Calculated properties

SbSe2 (space group C2/m), -2% biaxial strain in the (001) plane
functional: PET-OMAD-S+D3(BJ) (machine-learned potential)
energy relative to the unstrained cell: 5.798 meV/atom
mean in-plane stress, positive in tension: -1.811 GPa

TiV4Mo (space group No. 216)
functional: DFT-PBEsol
density: 6.855 g/cm³
mean distance to the nearest neighbour: 2.599 Å
lattice constant a: 6.958 Å
mean distance from the Mo site to its 16 nearest neighbours: 2.917 Å

MgSc2Fe (space group No. 123), +2% (001) biaxial strain, out-of-plane dimension fixed
functional: DFT-HSE06
lowest optical phonon at the zone centre (negative if imaginary): 156.2 cm⁻¹

Ga4In3P5As2 (space group No. 160), +3% (0001) biaxial strain, out-of-plane dimension fixed
functional: DFT-r2SCAN
calculated smallest direct gap: 0.371 eV

Ta2Au3 (space group No. 139), under uniaxial strain of -1% in the [100] direction
functional: DFT-PBEsol
density of states within about 0.2 eV of the Fermi level: 0.582 states/eV per atom
energy relative to the unstrained cell: 1.063 meV/atom
uniaxial stress, positive in tension: -1.843 GPa

Ge2S3H2 (space group No. 148), at a pressure of 6 GPa
functional: rev-vdW-DF2
volume: 16.5 Å³ per atom

Fe5RuPd4 (space group No. 65)
functional: v2-sregTM
net magnetic moment: 1.52 μB per atom

FeCo3Pt3 (space group R3m)
functional: MACE-MPA-0 (machine-learned potential)
volume: 13.5 Å³ per atom